Formula	Symmetry	System	Method	Remark	Result
Si2N2O	Cmc21, no. 36	antisite N on the O sublattice next to an O vacancy, charge 0, spin 1/2, about Cs symmetry, nucleus: N with 3 Si at 1.72 to 1.75 Å, 2.62 Å from the atom with the most spin, mean of 2 alike	PBEsol on HSE06 geometries	-	isotropic hyperfine parameter A_iso of ¹⁴N 8.39 MHz; ¹⁴N anisotropic hyperfine constant b (A∥ = a + 2b) 4.35 MHz; ¹⁴N NQCC -1.57 MHz; Voronoi atomic spin population ρ 0.083 electrons
wurtzite AlN	-	As on the N site, charge +3, spin 1/2, about C1 symmetry, nucleus: N with 4 Al at 1.83 to 1.92 Å, 3.19 Å from the atom with the most spin, mean of 2 alike	r2SCAN on HSE06 geometries	in a test radical the isotropic part was over 25% off the all-electron value	isotropic hyperfine parameter A_iso of ¹⁴N 11.1 MHz; ¹⁴N anisotropic hyperfine constant b (A∥ = a + 2b) 4.47 MHz
wurtzite GaN	P63mc, no. 186	N interstitial, charge +2, spin 1/2, about C1 symmetry, nucleus: N with 1 N at 1.18 Å and 2 Ga at 2.12 to 2.17 Å, part of the defect and with the most spin	HSE06	-	isotropic hyperfine parameter A_iso of ¹⁴N 18.4 MHz; ¹⁴N anisotropic hyperfine constant b (A∥ = a + 2b) 31.7 MHz; ¹⁴N NQCC 4.66 MHz; EFG asymmetry parameter η 0.09; Voronoi atomic spin population ρ 0.565 electrons; s-projected spin magnetization within the atom's PAW sphere 0.013 electrons
β-Si3N4	P63/m, no. 176	C on the N site next to Ge on the Si site, charge 0, spin 1/2, on the N site with 3 Si at a mean 1.73 Å, about Cs symmetry, nucleus: N with 3 Si at 1.74 to 1.75 Å, 2.84 Å from the atom with the most spin, mean of 2 alike	DD-PBE0 on HSE06 geometries	-	isotropic hyperfine parameter A_iso of ¹⁴N 7.49 MHz; ¹⁴N anisotropic hyperfine constant b (A∥ = a + 2b) 3.50 MHz; ¹⁴N NQCC -1.95 MHz; Voronoi atomic spin population ρ 0.062 electrons
h-BN	P63/mmc	vacancy of B next to a vacancy of N, at the measured lattice, charge -1, spin 1/2, about C2v symmetry, nucleus: N with 2 B at 1.39 to 1.40 Å, with the most spin, mean of 2 alike	r2SCAN on HSE06 geometries	in a test radical the isotropic part was over 25% off the all-electron value	isotropic hyperfine parameter A_iso of ¹⁴N 115 MHz; ¹⁴N anisotropic hyperfine constant b (A∥ = a + 2b) 22.2 MHz
monoclinic HfO2	-	N on the O site next to N on the O site, charge +2, spin 1, on the O site with 3 Hf at a mean 2.08 Å and the O site with 3 Hf at a mean 2.08 Å, about C1 symmetry, nucleus: N with 1 N at 1.27 Å and 3 Hf at 2.26 to 2.35 Å, part of the defect, 1.27 Å from the atom with the most spin	PBEsol on HSE06 geometries	-	isotropic hyperfine parameter A_iso of ¹⁴N 6.01 MHz; ¹⁴N anisotropic hyperfine constant b (A∥ = a + 2b) -8.83 MHz; ¹⁴N NQCC -1.32 MHz; Voronoi atomic spin population ρ 0.700 electrons
InGaZnO4	P2/m	N on O's site next to a vacancy of O, Ga and Zn ordered in rows, charge 0, spin 1/2, on the O site with 2 Ga and 2 Zn at a mean 1.99 Å and the O site with 2 Ga and 2 Zn at a mean 2.03 Å, about C1 symmetry, nucleus: N with 2 Ga at 1.86 to 1.92 Å and 2 Zn at 1.98 to 2.00 Å, part of the defect, 3.77 Å from the atom with the most spin	HSE06	this charge is never the stable one	isotropic hyperfine parameter A_iso of ¹⁴N 18.6 MHz; ¹⁴N anisotropic hyperfine constant b (A∥ = a + 2b) 2.78 MHz; ¹⁴N NQCC 1.13 MHz; EFG asymmetry parameter η 0.51; Voronoi atomic spin population ρ 0.056 electrons; s-projected spin magnetization within the atom's PAW sphere 0.007 electrons
4H-SiC	-	N on the C site next to a Si vacancy, 4H polytype, charge -2, spin 1/2, on the hexagonal site of C and the quasi-cubic site of Si, about C1 symmetry, nucleus: N with 3 Si at 1.76 to 1.77 Å, part of the defect, 3.49 Å from the atom with the most spin	DD-PBE0 on HSE06 geometries	-	isotropic hyperfine parameter A_iso of ¹⁴N 0.05 MHz; ¹⁴N anisotropic hyperfine constant b (A∥ = a + 2b) 0.41 MHz; ¹⁴N NQCC -2.73 MHz; Voronoi atomic spin population ρ 0.006 electrons